DFT results

1. ferroelectric orthorhombic HfO₂, N–Sr defect pair (N(O)–Sr(Hf)), ground-state structure at each charge state q: r²SCAN (remark: the supercell may bias an open shell's anisotropy; not checked against measurements) formation energy sensitivity to equibiaxial tensile strain in the (001) plane for the defect with charge 0, ∂E_form/∂ε -236 meV/%, ∂E_form/∂ε for [100] uniaxial loading with free lateral relaxation, tensile strain positive, charge 0 -95 meV/%